Calculated properties

| Formula | Space group | System | Theory | Remark | Result |
|---|---|---|---|---|---|
| Co | Fm-3m | (001) surface, 8.7 Å film | GGA-PBEsol | - | density of electronic states g(E) within roughly 0.2 eV on either side of the Fermi level 1.166 states/eV per atom; spin polarisation near the Fermi level -74.85 %; maximum local spin moment 1.855 μB |
| (110) RuCoSi₂ surface | P4/mmm, No. 123 | d_slab = 4.1 Å | WC | - | density of electronic states g(E) within roughly 0.2 eV on either side of the Fermi level 0.761 states/eV per atom |
| Ga2SbBi | R3m | (11-20) surface, 6.7 Å film | GGA-PBE | doubtful | density of electronic states g(E) within roughly 0.2 eV on either side of the Fermi level 0.090 states/eV per atom |
| (010) Hf₃ZrCN surface | Amm2, No. 38 | d_slab = 11.3 Å | GGA-PBEsol | - | density of electronic states g(E) within roughly 0.2 eV on either side of the Fermi level 0.725 states/eV per atom |
| RhSn | P213 | - | r²SCAN | - | density of electronic states g(E) within roughly 0.2 eV on either side of the Fermi level 0.264 states/eV per atom |
| (100) NiPdSi₂ surface | Pmn2₁, No. 31 | d_slab = 8.5 Å | AM05 | - | density of electronic states g(E) within roughly 0.2 eV on either side of the Fermi level 0.411 states/eV per atom |
| PdNiInSb | - | (100)-oriented slab, roughly 7 angstroms thick, using the ordered phase's crystallographic axes | GGA-PBEsol | - | density of electronic states g(E) within roughly 0.2 eV on either side of the Fermi level 0.440 states/eV per atom |
| Ag3Zn | C2/m | - | GGA-PBE | - | density of electronic states g(E) within roughly 0.2 eV on either side of the Fermi level 0.244 states/eV per atom; average band velocity magnitude at EF 12.02 10⁵ m/s |
| Be2YNbSi2 | P-3m1 | - | r²SCAN | - | density of electronic states g(E) within roughly 0.2 eV on either side of the Fermi level 0.197 states/eV per atom |
| (0001) CoIr₂ surface | P-3m1, No. 164 | d_slab = 12.7 Å | WC | - | density of electronic states g(E) within roughly 0.2 eV on either side of the Fermi level 1.294 states/eV per atom; spin polarisation near the Fermi level -14.43 %; maximum local spin moment 1.541 μB |
| tetrataenite (NiFe) | - | (101) surface, d_slab = 8.1 Å | RPBE | - | density of electronic states g(E) within roughly 0.2 eV on either side of the Fermi level 0.835 states/eV per atom; spin polarisation near the Fermi level -63.46 %; maximum local spin moment 2.804 μB |
| (110) RhCuAl₂ surface | P4/mmm, No. 123 | d_slab = 6.3 Å | LDA | - | density of electronic states g(E) within roughly 0.2 eV on either side of the Fermi level 0.434 states/eV per atom |
| HfTa2O6 | I4/mmm | (100) surface, 3.5 Å film | revPBE | - | density of electronic states g(E) within roughly 0.2 eV on either side of the Fermi level 0.188 states/eV per atom |
| (0001) A7 antimony surface | - | d_slab = 14.7 Å | GGA-PBE | - | density of electronic states g(E) within roughly 0.2 eV on either side of the Fermi level 0.117 states/eV per atom |
| (001) ordered Hf₀.₅Ti₀.₅Si₂ surface | P2/c, No. 13 | d_slab = 6.0 Å | GGA-PBEsol | - | density of electronic states g(E) within roughly 0.2 eV on either side of the Fermi level 0.642 states/eV per atom |
| TaN | P-62m | (10-10) surface, 10.5 Å film | GGA-PBE | - | density of electronic states g(E) within roughly 0.2 eV on either side of the Fermi level 0.415 states/eV per atom |
| MoVS₄ | Pmma, No. 51 | free-standing 2D crystal, 2 layers thick | PBE+D3(BJ) | - | density of electronic states g(E) within roughly 0.2 eV on either side of the Fermi level 0.539 states/eV per atom |
| WGeSi | - | (110) film, about 12 Å thick | GGA-PBEsol | - | density of electronic states g(E) within roughly 0.2 eV on either side of the Fermi level 0.632 states/eV per atom |
| LaMnAs | P4/nmm, No. 129 | - | GGA-PBE | - | density of electronic states g(E) within roughly 0.2 eV on either side of the Fermi level 0.669 states/eV per atom; spin polarisation near the Fermi level -57.41 %; maximum local spin moment 1.635 μB |
| (001) rock-salt cadmium oxide surface | - | d_slab = 11.8 Å | GGA-PBEsol | - | density of electronic states g(E) within roughly 0.2 eV on either side of the Fermi level 0.057 states/eV per atom |
| Li₂AgAl | F-43m, No. 216 | - | GGA-PBEsol | - | density of electronic states g(E) within roughly 0.2 eV on either side of the Fermi level 0.320 states/eV per atom; average band velocity magnitude at EF 9.990 10⁵ m/s |
| CaNiPI | R3m | sheet, 3 layers | GGA-PBE | - | density of electronic states g(E) within roughly 0.2 eV on either side of the Fermi level 0.798 states/eV per atom; spin polarisation near the Fermi level 8.20 %; maximum local spin moment 0.313 μB |
| fcc Ir | Fm-3m | (001) surface, 9.7 Å film | GGA-PBE | - | density of electronic states g(E) within roughly 0.2 eV on either side of the Fermi level 1.080 states/eV per atom |
| titanium monosilicide | Cmmm, No. 65 | - | AM05 | - | density of electronic states g(E) within roughly 0.2 eV on either side of the Fermi level 0.544 states/eV per atom |
| (001) Mo₂Re surface | Fmmm, No. 69 | d_slab = 6.6 Å | GGA-PBEsol | - | density of electronic states g(E) within roughly 0.2 eV on either side of the Fermi level 1.206 states/eV per atom |
| (100) PdAg₃ surface | I4/mmm, No. 139 | d_slab = 10.3 Å | GGA-PBE | - | density of electronic states g(E) within roughly 0.2 eV on either side of the Fermi level 0.289 states/eV per atom |
| (110) RuCuAl₂ surface | Cmme, No. 67 | d_slab = 4.3 Å | GGA-PBE | - | density of electronic states g(E) within roughly 0.2 eV on either side of the Fermi level 0.521 states/eV per atom |
| (110) TiWAgCu₂ surface | I4mm, No. 107 | d_slab = 3.8 Å | r²SCAN | - | density of electronic states g(E) within roughly 0.2 eV on either side of the Fermi level 1.086 states/eV per atom |
| δ′-niobium nitride | - | - | GGA-PBEsol | - | density of electronic states g(E) within roughly 0.2 eV on either side of the Fermi level 0.210 states/eV per atom; average band velocity magnitude at EF 4.545 10⁵ m/s |
| WMoSi4 | - | (010) film, about 8 Å thick ({001} on the underlying tetragonal axes), with As for the outermost Si | GGA-PBEsol | doubtful | density of electronic states g(E) within roughly 0.2 eV on either side of the Fermi level 0.756 states/eV per atom |
| HfNi₂Si₂ | I4/mmm, No. 139 | - | r²SCAN | - | density of electronic states g(E) within roughly 0.2 eV on either side of the Fermi level 0.488 states/eV per atom |
| (110) gamma-TiCu surface | - | d_slab = 6.6 Å | GGA-PBE | - | density of electronic states g(E) within roughly 0.2 eV on either side of the Fermi level 0.998 states/eV per atom |